First-principles data

[HSE06 hybrid DFT] VNb2 (I4/mmm), on the lattice of VW2: N(E) within ~0.2 eV of E_F = 1.179 states/eV per atom, average Fermi velocity = 5.020 10⁵ m/s
[mBEEF] trigonal Ga3NPSb (P3m1), at 2 GPa: N(E) within ~0.2 eV of E_F = 0.149 states/eV per atom
[HSE06 hybrid DFT] TaNb6Pd (Pm-3): N(E) within ~0.2 eV of E_F = 1.105 states/eV per atom, Hill shear modulus = 59.11 GPa, isotropic Young's modulus in the Voigt–Reuss–Hill (VRH) scheme = 161.0 GPa, C11 = 280.4 GPa, C12 = 151.6 GPa, C44 = 55.81 GPa
[r2SCAN meta-GGA] rhombohedral ordered YTe0.5Se0.5 (R3m), uniaxial strain ε = +1.5% along [11-20]: N(E) within ~0.2 eV of E_F = 0.176 states/eV per atom, E_strained − E_unstrained = 1.583 meV per atom, uniaxial tensile stress (negative in compression) = 1.274 GPa
[r2SCAN meta-GGA] Ca4AuCu (I422), -2% biaxial strain in the (001) plane: N(E) within ~0.2 eV of E_F = 0.657 states/eV per atom, E_strained − E_unstrained = 5.715 meV per atom, mean biaxial stress (tension positive) = -1.586 GPa
[r²SCAN+rVV10] hexagonal NiRu5 (P-6m2), +3.6% [1-100] uniaxial strain, lateral dimensions fixed: N(E) within ~0.2 eV of E_F = 0.940 states/eV per atom, E_strained − E_unstrained = 27.22 meV per atom, uniaxial tensile stress (negative in compression) = 17.83 GPa
[r2SCAN meta-GGA] Nb3Au (Pm-3n), +3% biaxial strain in the (111) plane, other dimensions held: N(E) within ~0.2 eV of E_F = 1.481 states/eV per atom, E_strained − E_unstrained = 38.12 meV per atom, mean biaxial stress (tension positive) = 10.67 GPa
[DFT-LDA] trigonal GaSbNP (P3m1): N(E) within ~0.2 eV of E_F = 0.350 states/eV per atom, Hill shear modulus = 24.82 GPa, isotropic Young's modulus in the Voigt–Reuss–Hill (VRH) scheme = 66.40 GPa, C11 = 123.1 GPa, C12 = 69.57 GPa, C13 = 30.39 GPa
[DFT (PBEsol)] V5Os (Cmmm): N(E) within ~0.2 eV of E_F = 0.973 states/eV per atom, Hill shear modulus = 77.91 GPa, isotropic Young's modulus in the Voigt–Reuss–Hill (VRH) scheme = 210.9 GPa, polycrystalline Poisson's ratio ν (Hill average) = 0.353, longitudinal sound speed in the polycrystalline material = 6.014 km/s, transverse acoustic velocity v_T in polycrystalline form = 2.864 km/s
[TPSS] hexagonal In5Sr (P6/mmm), sheared by +2.25% between the [11-20] and [0001] axes: N(E) within ~0.2 eV of E_F = 0.492 states/eV per atom
[TPSS] tetragonal Ga4NP2Sb (P-4m2): N(E) within ~0.2 eV of E_F = 0.108 states/eV per atom
[r2SCAN meta-GGA] Ag2Ni3Sn2 (R-3m): N(E) within ~0.2 eV of E_F = 0.438 states/eV per atom
[OFR2] rhombohedral GaNb2P (R-3m): N(E) within ~0.2 eV of E_F = 0.585 states/eV per atom, average Fermi velocity = 4.145 10⁵ m/s
[rSCAN] cubic Cu4AgNb (F-43m), with the lattice vectors of NbRuCu4: N(E) within ~0.2 eV of E_F = 0.440 states/eV per atom
[HISS] La2PtAg (P4/mmm), on the lattice of Y2PtAg: N(E) within ~0.2 eV of E_F = 0.799 states/eV per atom, average Fermi velocity = 5.599 10⁵ m/s
[SG4] rhombohedral nickel carbide: N(E) within ~0.2 eV of E_F = 0.655 states/eV per atom
[DFT (PBEsol)] Mg3Ca (I4/mmm): N(E) within ~0.2 eV of E_F = 0.614 states/eV per atom
[BEEF-vdW] tetragonal Ru6HfTa (P4/mmm): N(E) within ~0.2 eV of E_F = 1.259 states/eV per atom
[DFT (PBEsol)] trigonal TiWSi3C5 (P3m1), uniaxial strain ε = -2.4% along [11-20] (remark: doubtful: the cells may differ in a second way, such as a distortion that only some of them made, so their differences needn't come from the stated change): N(E) within ~0.2 eV of E_F = 0.250 states/eV per atom, E_strained − E_unstrained = 3.415 meV per atom, uniaxial tensile stress (negative in compression) = -7.018 GPa
[HSEsol] tetragonal PdHfHg (P4/nmm): N(E) within ~0.2 eV of E_F = 0.413 states/eV per atom
[vdW-DF3-opt1] tetragonal SnInNi (I4/mmm), with the lattice vectors of NiAuSn: N(E) within ~0.2 eV of E_F = 0.363 states/eV per atom
[DFT (PBEsol)] orthorhombic Al5Ir (Pmmm), biaxial ε_∥ = +0.8%, (010) plane: N(E) within ~0.2 eV of E_F = 0.360 states/eV per atom, E_strained − E_unstrained = 1.245 meV per atom, mean biaxial stress (tension positive) = 1.539 GPa
[mBEEF] tetragonal Al2Ga3N2As3 (I-4m2), with the lattice vectors of Ga3Al2N2P3: N(E) within ~0.2 eV of E_F = 0.058 states/eV per atom
[HSE06 hybrid DFT] PtPdZn (I4mm): N(E) within ~0.2 eV of E_F = 0.271 states/eV per atom, average Fermi velocity = 10.90 10⁵ m/s